Ge3Sn3N8 [No. 166]
functional: GGA-PBEsol
E_f: -0.01 eV atom⁻¹

LaYZr2O7 [Imma]
functional: LAK
remark: doubtful: it includes the strain energy of another functional's geometry
E_f: -3.88 eV atom⁻¹

Bi4Se3SI4 [No. 6]
functional: GGA-PBEsol
E_f: -0.53 eV atom⁻¹

NaBi [P4/mmm]
functional: GGA-PBE
E_f: -0.30 eV atom⁻¹
measured: formation enthalpy -15.6 kcal/mol, or -0.338 eV/atom (298 K)